hybrid DFT (HSE06) predicts that monoclinic NaLiCaZrF8 [C2, #5] has a magnetic moment of 0.0 μB per atom. DFT (r2SCAN) predicts that Hf2WB6 [R-3m] has a volume of 9 Å³ per atom. r²SCAN+rVV10 gives monoclinic PtCOI2 [C2/c, #15] a magnetic moment of 0.0 μB per atom. hybrid DFT (HSE06) gives CrGeO5 [P4/n] a calculated least direct gap of 2.47 eV and a calculated band gap with spin-orbit coupling of 2.20 eV. r²SCANh predicts that cubic TaIrSi [F-43m, #216] has a calculated least direct gap of 2.27 eV, a calculated band gap with spin-orbit coupling of 1.45 eV, a density of 12.95 g/cm³ and an energy above competing phases of 41 meV/atom. DFT (r2SCAN) gives monoclinic KNb8O14 [C2/m, #12] a magnetic moment of 0.0 μB per atom. DFT (r2SCAN) gives orthorhombic Co7Ir3 [Amm2, #38] a formation energy of 0.1 eV per atom. r²SCAN+U+rVV10 gives FeVO4-I a density of 3.68 g/cm³ and an energy above competing phases of 6 meV/atom. In the lab, it shows a density of 3650 kg/m³. DFT (r2SCAN) predicts that orthorhombic Pb2SbF7 [Fmm2, #42] has a bulk modulus of 60 GPa. DFT (r2SCAN) gives monoclinic Mg2MoN3 [C2/m, #12] a shear modulus of 138 GPa and a Young's modulus of 331 GPa. DFT (r2SCAN) gives trigonal Li2YON [P3m1, #156] a calculated band gap of 3.6 eV. DFT (r2SCAN) gives rosiaite-type CoGeTeO6 a magnetic moment of 0.0 μB per atom. hybrid DFT (HSE06) predicts that tetragonal Ba2CuUO6 [I4/m, #87] has a calculated least direct gap of 3.16 eV. r²SCAN+D4 gives rhombohedral HfMo6S14Cl12 [R-3m, #166] a density of 3.32 g/cm³. DFT (r2SCAN) predicts that a (110)-oriented orthorhombic PtSi surface has a surface energy of 1.3 J/m². hybrid DFT (HSE06) predicts that monoclinic Cs2BiS2 [Pc, #7] has a calculated band gap of 2.2 eV.